Simulation summary

Task: estimate the r2SCAN's bands fitted to HSE06's (with spin-orbit coupling) result for CaAl$_{2}$P$_{2}$ (space group P6$_{3}$/mmc).
Answer: HSE06 band gap of the underlying bands, including spin–orbit coupling 0.84 eV

Task: estimate the HSE06 result for Na$_{2}$HgSnSe$_{4}$ (space group I$\bar{4}$).
Answer: theoretical VBM–CBM gap 1.93 eV